Computed values

crystal, symmetry, system, theory, remark, ²⁷Al isotropic hyperfine coupling constant [MHz], axial part b of the aluminum-27 hyperfine interaction (A∥ = A_iso + 2b) [MHz]
aluminium nitride, -, "C at the N position, charge 0, spin 1/2, about Cs symmetry, nucleus: Al with 3 N at 1.87 to 1.89 Å and 1 C at 2.03 Å, 2.03 Å from the atom with the most spin", r2SCAN on HSE06 geometries, the isotropic part lacks core polarization, 50.1, 16.4
α-aluminum(III) oxide, R-3c, "Ga at the Al position, charge +1, spin 1/2, about C1 symmetry, nucleus: Al with 6 O at 1.84 to 1.96 Å, 1.93 Å from the atom with the most spin", r2SCAN on HSE06 geometries, the isotropic part lacks core polarization, -12.4, 0.61